{"compound": "ScGa₃O₆", "space_group": "R3, #146", "method": "PBE", "me* [m0]": 0.32}
{"compound": "SnGe₂O₆", "space_group": "C222, #21", "method": "mBJ", "me* [m0]": 0.50}
{"compound": "Cs₂NaAlF₆", "space_group": "Fm-3m, #225", "system": "in the unit cell of Cs₂NaFeF₆", "method": "r2SCAN", "me* [m0]": 0.48}
{"compound": "LaYAl₂O₆", "space_group": "R32, #155", "system": "+1.2% uniaxial deformation along [11-20]", "method": "PBEsol", "remark": "doubtful: the cells may differ in a second way, such as a distortion that only some of them made, so their differences needn't come from the stated change", "me* [m0]": 1.00}
{"compound": "vacancy-ordered double perovskite Cs₂PtCl₆", "system": "ε_biax = +1.5% in the (001) plane, all other strains zero", "method": "PBEsol", "me* [m0]": 0.87}
{"compound": "Ca₂TiPtO₆", "space_group": "C2/m, #12", "system": "+0.5% (010) biaxial strain", "method": "PBEsol", "me* [m0]": 0.82}
{"compound": "thortveitite-type In2Ge2O7", "space_group": "C2/m", "system": "at 5 GPa", "method": "PBE", "me* [m0]": 0.24}
{"compound": "In₃GaSe₃S", "system": "freestanding sheet", "method": "LDA", "me* [m0]": 0.18}
{"compound": "Sr₂TiSnO₆", "space_group": "Pmm2, #25", "system": "under 5 GPa pressure", "method": "r2SCAN+D3(BJ)-ATM", "remark": "doubtful", "me* [m0]": 0.84}
{"compound": "InGaAl₂O₆", "space_group": "R3, #146", "system": "+1% (0001) biaxial strain", "method": "PBE", "me* [m0]": 0.29}
{"compound": "ZrGeO4", "space_group": "I41/a", "system": "+2.25% uniaxial strain along [001]", "method": "GLLB-SC", "me* [m0]": 0.84}
{"compound": "ScInN₂", "space_group": "Pmn2₁, #31", "system": "+2.4% [001] uniaxial strain, lateral dimensions fixed", "method": "PBEsol", "me* [m0]": 0.33}
{"compound": "YAlN2", "space_group": "P-6m2", "method": "PBE", "me* [m0]": 0.14}
{"compound": "Zr₂S₃Se", "system": "freestanding sheet, in the unit cell of Sn₂S₃Se", "method": "PBEsol", "me* [m0]": 0.45}
{"compound": "Sc₂InAl₂N₅", "space_group": "I4/mmm, #139", "system": "+2% uniaxial deformation along [001]", "method": "r2SCAN", "me* [m0]": 0.32}
{"compound": "Ba2ZrTiO6", "space_group": "P4/mmm", "method": "PBE", "me* [m0]": 0.65}
{"compound": "monoclinic HfO2", "space_group": "P21/c", "system": "-2% uniaxial strain along [001]", "method": "PBEsol", "me* [m0]": 1.26}
{"compound": "cubic SrTiO₃", "system": "in the unit cell of BaTiO₃", "method": "PBE", "me* [m0]": 0.62, "lab value": "SrTiO3 (Pm-3m): electron mass = 1.3 m_e (density-of-states, degenerate n-type, Schottky barrier tunnelling)"}
{"compound": "Ge₂Sc₂Te₅", "space_group": "P-3m1, #164", "system": "+3% uniaxial deformation along [1-100]", "method": "LDA", "remark": "doubtful", "me* [m0]": 0.33}
{"compound": "cubic perovskite PbSnO3", "space_group": "Pm-3m", "method": "WC", "me* [m0]": 0.24}
{"compound": "Sr2ZrSnO6", "space_group": "Pmm2", "system": "at 6 GPa", "method": "PBEsol", "me* [m0]": 0.33}
{"compound": "MoSTe", "space_group": "R3m, #160", "system": "under 2 GPa pressure", "method": "PBE", "remark": "doubtful: the gap is so narrow that the bands may be inverted", "me* [m0]": 0.53}
{"compound": "KCrAs₂O₇", "space_group": "C2, #5", "system": "ε_biax = -4.5% in the (001) plane, all other strains zero", "method": "PBEsol", "me* [m0]": 0.68}
{"compound": "B2 TlBr", "method": "WC", "me* [m0]": 0.17, "lab value": "electron mass = 0.525 m_e (CsCl structure, polaron mass, R point)"}